{"compound": "BaAg6Zn2", "space_group": "P4/mmm", "method": "r²SCAN", "formation energy [eV per atom]": -0.09}
{"compound": "NbVO4 (niobium vanadium oxide)", "space_group": "I4_1md", "method": "r²SCAN+U", "formation energy [eV per atom]": -2.83}
{"compound": "Li2Cu4S3 (lithium copper sulfide)", "space_group": "C2/m", "method": "r²SCAN", "formation energy [eV per atom]": -0.62}
{"compound": "Yb2Cu(SO4)2(TeO3)2", "space_group": "P-1", "method": "r²SCAN+U", "formation energy [eV per atom]": -1.97}
{"compound": "W-Mo-Cr compound W6Mo3Cr", "space_group": "P2_1/m", "method": "r²SCAN", "formation energy [eV per atom]": 0.05}
{"compound": "Mg-Ir-Cu compound Mg3IrCu2", "space_group": "P-3m1", "method": "r²SCAN", "formation energy [eV per atom]": -0.19}
{"compound": "Cs2RuCl5F", "space_group": "I4mm", "method": "r²SCAN+rVV10", "formation energy [eV per atom]": -1.78}
{"compound": "V-Pt compound VPt4", "space_group": "I4/m", "method": "r²SCAN", "formation energy [eV per atom]": -0.39}
{"compound": "La4Cu2N (lanthanum copper nitride)", "space_group": "C2/m", "method": "r²SCAN", "formation energy [eV per atom]": -0.51}
{"compound": "RbLuCoO3 (rubidium lutetium cobalt oxide)", "space_group": "Cmcm", "method": "r²SCAN+U", "formation energy [eV per atom]": -2.36}
{"compound": "Cu2AuSi", "space_group": "Pmm2", "method": "r²SCAN", "formation energy [eV per atom]": 0.04}
{"compound": "MnPt6Cu", "space_group": "Fm-3m", "method": "r²SCAN", "formation energy [eV per atom]": -0.31}
{"compound": "CrVO4", "space_group": "P21", "method": "r²SCAN+U", "formation energy [eV per atom]": -2.33}
{"compound": "Fr6At2Br3", "space_group": "C2/m", "method": "r²SCAN+rVV10", "formation energy [eV per atom]": -1.58}
{"compound": "Ca-Cu-Zn compound CaCu4Zn8", "space_group": "I4/mmm", "method": "r²SCAN", "formation energy [eV per atom]": -0.18}
{"compound": "Ba-Ag-Zn-Ga compound BaAgZnGa2", "space_group": "I-4m2", "method": "r²SCAN", "formation energy [eV per atom]": -0.35}